Calculated properties

CrZr2NbN4 [I-4m2] / PET-OMat-S (machine-learned potential) / B0: 264 GPa
PuZn2 intermetallic [Fd-3m] / MACE-MPA-0 (machine-learned potential) / B0: 74 GPa
ZnGeO3 [R32] / rigid-ion Morse (force field) / B0: 199 GPa
MnPb4 intermetallic [Fmmm] / MACE-MPA-0 (machine-learned potential) (remark: not the ground state) / B0: 32 GPa
Sc2FeIn4Sn2 intermetallic [I4/mmm] / DFT (r2SCAN) / B0: 75 GPa
Zr3VIn2C2 (zirconium vanadium indium carbide) [P3m1] / hybrid DFT (HSE06) / B0: 132 GPa
SnGe2SiO8 [Cmmm] / rigid-ion Morse (force field) / B0: 265 GPa
ScPt5As [P4/mmm] / hybrid DFT (HSE06) / B0: 213 GPa